DFT results

Crystal, Symmetry, System, Functional, Result
ordered TiSi0.5Ge0.5O4, #71, "niobium incorporated on the titanium sublattice (Nb_Ti), 1 in 6", GGA-PBEsol, lattice constant a 5.699 Å; lattice constant b 6.360 Å; lattice constant c 6.366 Å; mean distance from the doped site to its 6 nearest neighbours 1.972 Å; change in volume per atom 1.229 %
alpha-lithium gallate, -, "fluorine incorporated on the oxygen sublattice (F_O), 1 in 14", r²SCAN, lattice constant a 2.950 Å; lattice constant c 14.55 Å; mean distance from the doped site to its 6 nearest neighbours 2.174 Å; change in volume per atom 3.666 %
PtCoMo2Si8, #10, -, GGA-PBE, volume 15.2 Å³ per atom
Mg2Zn5O7, R3m, "neutral Li interstitial, 42-atom cell, from the pure elements", SevenNet-0+D3(BJ) (machine-learned potential), defect formation energy -0.55 eV
Cd2AsCl, #156, "(11-20) face, 8.8 Å film", PBE+D3, electron affinity 4.38 eV
manganese aluminum boride MAB phase, -, "cobalt incorporated on the manganese sublattice (Co_Mn), 1 in 10", GGA-PBEsol, density of states within about 0.4 eV of the Fermi level 0.576 states/eV per atom; spin polarisation near the Fermi level 4.19 %; net spin moment of the cell 3.409 μB; largest spin moment on one atom 0.729 μB
tetragonal barium tetrafluorostannate, -, "2D sheet, 2 layers", PBE+D3(BJ), cleavage energy 0.27 J/m²
Sn2Si3GeN8, Pm, -, PET-MAD-S 1.6 (machine-learned potential), longitudinal speed of sound in a polycrystal 7.233 km/s; transverse speed of sound in a polycrystal 3.959 km/s; elastic Debye temperature 566.6 K